Formula; Method; Remark; Result
Au(111) [Fm-3m]/Mg2GeO4(111) [Fd-3m]; r2SCAN+rVV10; this method failed a lab check: work of separation; work of separation 1.40 J m⁻²
MgBr2(0001) [P-3m1]/Ag2GeS3(010) [Cmc21]; r2SCAN+rVV10; -; "work of separation 0.221 J m⁻²; shortest distance across the interface 3.55 angstrom; interfacial dipole shift -0.267 eV"
P6222 NbSi2(0001) on Fm-3m CaO(100); r2SCAN+rVV10; this method failed a lab check: work of separation; work of separation 0.914 J m⁻²
CrO2(110) [P42/mnm]/CuSe2(010) [Pnnm]; r2SCAN+rVV10; -; "work of separation 0.870 J m⁻²; shortest distance across the interface 1.74 angstrom; contact potential 0.968 eV"
TaB(010) [Cmcm]/BAs(110) [F-43m]; r2SCAN+rVV10; this method failed a lab check: work of separation; work of separation 3.79 J m⁻²
Fm-3m Au(111) on P-6m2 InSe(0001), fit 2; r2SCAN+rVV10; this method failed a lab check: work of separation; work of separation 0.595 J m⁻²
Li3N(10-10) [P6/mmm]/KPrO2(0001) [R-3m], fit 2; r2SCAN+rVV10; -; "work of separation 0.203 J m⁻²; shortest distance across the interface 2.94 angstrom; interfacial dipole shift 0.847 eV"
Au(100) [Fm-3m]/Pt2Si(101) [I4/mmm]; r2SCAN+rVV10; -; "work of separation 2.27 J m⁻²; shortest distance across the interface 2.57 angstrom; contact potential 0.0639 eV"